Computed values

* AlSb (aluminum antimonide), Al-site Ge, 1 in 27: mBEEF (remark: doubtful: it includes the strain energy of another functional's geometry) substitution energy E$_{sub}$ 1.4 eV
* BeZnTe$_2$ (beryllium zinc telluride) [#122], (110) slab, 4.1 Å film: HSE06 mean distance to the closest neighbouring atom 2.413 Å, distance between the top and bottom atomic planes of the slab 2.768 Å, shortest interatomic distance d$_{min}$ 2.348 Å
* Y$_3$CBi [#194]: r2SCAN density of states within about 0.2 eV of the Fermi energy 0.981 states/eV per atom
* Ti$_3$RuCu$_2$ intermetallic [#123], neutral missing Ru atom, 24-atom cell, from the pure elements: N12 (remark: doubtful: it includes the strain energy of another functional's geometry) E$_f$ 2.7 eV
* Pd$_{25}$Ge$_9$ (palladium germanide) [#147], Ge-site Sb (8-fold site), 1 in 9: PET-MAD-S 1.6 (machine-learned potential) substitution energy E$_{sub}$ 0.3 eV
* ScRhGe (scandium rhodium germanide) [#62], Sc-site Hf, 1 in 8: vdW-DF3-opt2 (remark: doubtful: it includes the strain energy of another functional's geometry) substitution energy E$_{sub}$ 0.4 eV
* TiRh2Ni [P4/mmm], neutral Ni-on-Ti antisite, 32-atom cell, from the pure elements: r2SCAN E$_f$ 3.1 eV
* Co3Si2Ge2 [Cm]: SevenNet-0 (machine-learned potential) E$_{form}$ -0.4 eV/atom
* Mg$_2$Sc$_2$Pd intermetallic [#139]: r2SCAN E$_{form}$ -0.4 eV/atom
* Ba$_3$CaIr$_2$O$_9$ (barium calcium iridium oxide) [#164], neutral N interstitial, 30-atom cell: LDA density of states within about 0.4 eV of the Fermi energy 0.563 states/eV per atom, spin polarisation of the electronic states near the Fermi level -1.09 %, net spin magnetic moment per cell 0.697 Bohr magnetons, largest single-site spin moment (m$_{max}$) 0.520 Bohr magnetons
* CaCo2Sn2 [I4/mmm], (100) surface, 4.2 Å film: vdW-DF-cx+SOC vacuum work function 4.1 eV
* AlAsSiS [#156], 2D sheet, 1 layer: HSE06+D3 calculated minimum direct band gap 3.243 eV, harmonic mean of the directional hole effective masses 0.175 m0